PBEsol run on YAg4In (Cmmm) finished: volume = 20.2 Å^3/atom
MACE-MPA-0 (machine-learned potential) run on Ga3Al2N2Sb3 (I-4m2) (remark: doubtful: it relaxed to a cell whose proportions differ from the given one's by over 8%) finished: formation energy per atom = -0.16 eV/atom
OFR2 run on Pb5Se6 (C2/m) (remark: doubtful: it includes the strain energy of another functional's geometry) finished: formation energy per atom = -0.48 eV/atom
PET-OMat-S (machine-learned potential) run on CoPt3 (Pm-3m), [001] axis strained uniaxially by -1% finished: ΔE vs. the undeformed cell = 0.710 meV per atom, axial stress under uniaxial loading (tensile positive) = -1.551 GPa